Simulation summary

Crystal & Symmetry & Case & Theory & Result \\
\hline
cubic ordered In$_{0.25}$Ga$_{0.75}$As & P$\bar{4}$3m & - & r2SCAN meta-GGA & cell parameter a 5.780 angstrom; ρ$_{calc}$ 5.364 g/cm³; ⟨d$_{NN}$⟩ 2.488 angstrom \\
orthorhombic LuAcS$_{3}$ & Cmcm & - & DFT (PBEsol) & V/N 24 Å³/atom \\
rhombohedral BiAlScLiO$_{6}$ & R3 & ε_[1$\bar{1}$00] = +3%, uniaxial & HSE06 hybrid DFT & calculated VBM–CBM gap 2.7 eV \\
cubic Ag$_{3}$Zn & Pm$\bar{3}$m & - & HSE06 hybrid DFT & formation energy from the elements 0.0 eV per atom \\
GaAl2P2N & Imm2 & - & DFT (PBEsol) & hole effective mass m$_{h}$* harmonically averaged over directions 0.314 m0; G$_{VRH}$ 55.60 GPa; VRH Young's modulus 142.3 GPa; Poisson's ratio ν$_{H}$ in the Hill approximation 0.280; hardness (Vickers, empirical estimate) 8.395 GPa \\
monoclinic Be$_{4}$Si$_{3}$CN$_{8}$ & C2 & ε_[001] = -2.4%, uniaxial & DFT (PBEsol) & energy relative to the unstrained structure 7.260 meV atom⁻¹; σ (uniaxial, tension positive) -12.19 GPa \\
hexagonal CoAuTe$_{2}$ & P6$_{3}$/mmc & - & PET-MAD-S 1.6 (machine-learned potential) & G$_{VRH}$ 21.47 GPa; VRH Young's modulus 58.70 GPa; single-crystal elastic constant C11 91.23 GPa; single-crystal elastic constant C12 38.19 GPa; single-crystal elastic constant C13 55.86 GPa; single-crystal elastic constant C33 262.6 GPa \\
tetragonal ZnAg$_{2}$SiO$_{4}$ & I$\bar{4}$ & - & HSE06 hybrid DFT & calculated VBM–CBM gap 2.1 eV \\